Computed values

At the r2SCAN level, monoclinic ErRbP2O7 (space group P21/c) shows a formation enthalpy of -2.9 eV atom⁻¹. At the r2SCAN+rVV10 level, (H3O)2SO4·6H2O (space group Cc) shows a formation enthalpy of -1.1 eV atom⁻¹. At the r2SCAN level, Ba2Pd2Ga3 (space group C2/m) shows a formation enthalpy of -0.6 eV atom⁻¹. According to r2SCAN, orthorhombic Co5Fe7Y (space group Imm2) has a formation enthalpy of -0.1 eV atom⁻¹. At the r2SCAN level, TiTaVIr (space group F-43m) shows a formation enthalpy of -0.6 eV atom⁻¹. According to r2SCAN, orthorhombic NiFeB (space group Ima2) has a formation enthalpy of -0.2 eV atom⁻¹. According to r2SCAN, orthorhombic Al2BaO4 (space group Pnma) has a formation enthalpy of -3.0 eV atom⁻¹. In the lab, Al2BaO4 (P63) shows a formation enthalpy of -2326 kJ/mol. According to r2SCAN, rhombohedral NaMg3C4O12 (space group R32) has a formation enthalpy of -2.0 eV atom⁻¹. According to r2SCAN, monoclinic FeUGe (space group P21/m) has a formation enthalpy of -0.3 eV atom⁻¹. At the r2SCAN level, monoclinic Bi2Ni2Sr (space group P21/m) shows a formation enthalpy of -0.3 eV atom⁻¹. At the r2SCAN level, orthorhombic GaRu4V3 (space group Pmmm) shows a formation enthalpy of -0.4 eV atom⁻¹. According to r2SCAN+rVV10, C12H22Co5O14 (space group P-1) has a formation enthalpy of -0.7 eV atom⁻¹. According to r2SCAN, trigonal PtRhSr6 (space group P-31c) has a formation enthalpy of -0.4 eV atom⁻¹. At the r2SCAN level, tetragonal Ir4MgSr2Sb3 (space group P-4m2) shows a formation enthalpy of -0.6 eV atom⁻¹. At the r2SCAN+U+rVV10 level, monoclinic SnTiKCl6 (space group C2/c) shows a formation enthalpy of -1.7 eV atom⁻¹. At the r2SCAN level, orthorhombic Au5Cs7O2 (space group Immm) shows a formation enthalpy of -0.7 eV atom⁻¹. At the r2SCAN level, Sc3RuAg2 (space group P4/mmm) shows a formation enthalpy of -0.4 eV atom⁻¹. At the r2SCAN level, tetragonal Cu4U2As5 (space group I4/mmm) shows a formation enthalpy of -0.5 eV atom⁻¹. At the r2SCAN level, orthorhombic RhMgNa2F8 (space group Cmmm) shows a formation enthalpy of -2.7 eV atom⁻¹. According to r2SCAN+rVV10, orthorhombic Ga5As3Se3 (space group Pmm2) has a formation enthalpy of -0.5 eV atom⁻¹. According to r2SCAN, LaY2Mg (space group P4mm) has a formation enthalpy of 0.0 eV atom⁻¹. According to r2SCAN, Hf2ZrNi2Pd2P4 (space group Pm) has a formation enthalpy of -1.0 eV atom⁻¹. According to r2SCAN+U+rVV10, monoclinic Fe2RbI8 (space group C2/m) has a formation enthalpy of -0.4 eV atom⁻¹. At the r2SCAN level, monoclinic TiScS3 (space group C2/m) shows a formation enthalpy of -1.8 eV atom⁻¹.